{"compound": "KLiTiF5", "space_group": "P4/nmm", "system": "ion: Li, by: vacancy, directions: 1", "method": "a learned potential (on structures that it relaxed and DFT didn't)", "migration barrier for Li by vacancies along the easiest path, by a learned potential [eV]": 0.66}